HfMnIrRh in F-43m, (110) surface, 6.6 Å film by HISS (remark: doubtful: it includes the strain energy of another functional's geometry) => surface energy per unit area 2.4 J m-2
TiAu3Zn2 (110) surface in P4/mmm, No. 123, 4.3 Å film by HSE06 hybrid DFT (remark: doubtful: it includes the strain energy of another functional's geometry) => surface energy per unit area 1.0 J m-2